First-principles data

## C11H18N4O5SZn (P-1)
r2SCAN+rVV10 results
hole effective mass at 15° from [01−1]: 3.6 m0
hole mass 15° off the bc-plane normal: 9.1 m0
hole effective mass at 6° from [011]: 31 m0

## AcScGeO5 (C2/c)
r²SCAN results
c-axis hole mass mh,c: 0.79 m0
hole effective mass along [010]: 16 m0
effective mass of holes normal to the (100) plane: 24 m0

## NHS2O4F2 (P21)
r2SCAN+rVV10 results
hole effective mass along [010]: 11 m0
mh* along [10−1]: 16 m0

## Tl2Sm2NpS6 (C2/m)
r2SCAN+rVV10 results
hole effective mass at 7° from [10−1]: 1.1 m0
hole effective mass along [010]: 2.6 m0
hole effective mass at 13° from [101]: 3.1 m0

## Cs2Hf(BO3)2 (R-3m)
r2SCAN+rVV10 results
mh (∥ ab): 1.3 m0

## Fr3MnF6 (I4/mmm)
r2SCAN+U results
mh (∥ ab): 14 m0
c-axis hole mass mh,c: 0.91 m0

## GeO (Pca21)
r2SCAN+rVV10 results
hole effective mass along [010]: 0.55 m0
c-axis hole mass mh,c: 1.3 m0
mh* (∥ a): 2.0 m0

## Tl2BaCeF8 (Pmmm)
r²SCAN results
hole effective mass along [010]: 2.0 m0
mh* (∥ a): 4.3 m0
c-axis hole mass mh,c: 26 m0